Calculated properties

[a calculation of effective masses (r2SCAN on HSE06's structure, without spin-orbit coupling)] Mg10Ni5Sc4O21 [C2/m] (remark: or more): electron effective mass in the heaviest direction = 50 m_0, maximum eigenvalue of the hole effective-mass tensor = 50 m_0
[r2SCAN+rVV10] LiMg10O10HF2 [R-3m, #166] (remark: or more): electron effective mass in the heaviest direction = 50 m_0, maximum eigenvalue of the hole effective-mass tensor = 50 m_0
[r2SCAN+rVV10] Mg9Zn2O10(OH)F [R-3m] (remark: or more): electron effective mass in the heaviest direction = 50 m_0, maximum eigenvalue of the hole effective-mass tensor = 50 m_0
[a calculation of effective masses (r2SCAN on HSE06's structure, without spin-orbit coupling)] Al11Ga4Li5O10N10 [Pmc2_1, #26] (remark: or more): electron effective mass in the heaviest direction = 50 m_0
[r²SCAN] ReNb10AlSr8Tl4O40 [P4/m, #83] (remark: or more): electron effective mass in the heaviest direction = 50 m_0, maximum eigenvalue of the hole effective-mass tensor = 50 m_0
[r2SCAN+rVV10] Hf3Ba4O9F2 [P4/nmm, #129] (remark: or more): electron effective mass in the heaviest direction = 50 m_0, maximum eigenvalue of the hole effective-mass tensor = 50 m_0
[r2SCAN+rVV10] Mg7O7HF [P-3m1, #164] (remark: or more): electron effective mass in the heaviest direction = 50 m_0, maximum eigenvalue of the hole effective-mass tensor = 50 m_0
[r2SCAN+rVV10] K2Ba2MgHf2O5F6 [P4/nmm] (remark: or more): electron effective mass in the heaviest direction = 50 m_0, maximum eigenvalue of the hole effective-mass tensor = 50 m_0